Computed values

crystal & space group & method & remark & volume per atom [Å³/atom] \\
\hline
Ba4SnGe3O12 & P1 & SevenNet-0+D3(BJ) (machine-learned potential) & - & 17.6 \\
tetragonal Fe$_{4}$Pt$_{2}$Ni & I4mm, No. 107 & EAM (force field) & doubtful: it relaxed to a cell whose proportions differ from the given one's by over 8% & 12.0 \\
hexagonal Ca$_{5}$ZnPb$_{3}$ & P6$_{3}$/mcm, No. 193 & DFT (PBEsol) & - & 28.8 \\
Au5Cu4 & I4/mmm & SevenNet-0 (machine-learned potential) & - & 15.4 \\
tetragonal TaRh$_{2}$Ga & P4/mmm, No. 123 & r2SCAN+D3(BJ)-ATM+SOC & - & 14.4 \\
monoclinic Li$_{2}$AlBSe$_{4}$ & C2, No. 5 & DFT (PBEsol) & doubtful: it relaxed to a cell whose proportions differ from the given one's by over 8% & 20.4 \\
orthorhombic Zr$_{2}$Al & Cmcm, No. 63 & r2SCAN meta-GGA & - & 20.6 \\
monoclinic InGa$_{3}$AlSb$_{5}$ & Cm, No. 8 & HSE06 hybrid DFT & - & 30.2 \\
Cd2ZnSe3 & P3m1 & MACE-MPA-0 (machine-learned potential) & - & 28.0 \\
triclinic NbV$_{3}$O$_{10}$ & P1, No. 1 & DFT (PBEsol) & - & 10.7 \\
tetragonal K$_{2}$MgGeSe$_{4}$ & I$\bar{4}$2m, No. 121 & MACE-MPA-0 (machine-learned potential) & - & 28.3 \\
tetragonal Ti$_{4}$Ta$_{2}$CoNi & P4/mmm, No. 123 & EAM (force field) & - & 16.1 \\
monoclinic Mg$_{5}$STe$_{3}$Se & Cm, No. 8 & PET-MAD-S 1.6 (machine-learned potential) & - & 29.7 \\
cubic Nb$_{6}$AlSn & Pm$\bar{3}$, No. 200 & r2SCAN meta-GGA & - & 18.0 \\
monoclinic BaSr$_{2}$Zn$_{3}$O$_{6}$ & C2, No. 5 & rigid-ion Morse (force field) & - & 15.9 \\
monoclinic V$_{6}$Pd$_{3}$NiAg$_{2}$ & C2/m, No. 12 & HSE06 hybrid DFT & - & 14.0 \\